{"formula": "W2Al", "sg": "I4/mmm", "xc": "SG4", "volume [Å³ per atom]": 15}
{"formula": "β-NaN3", "xc": "LDA", "volume [Å³ per atom]": 13}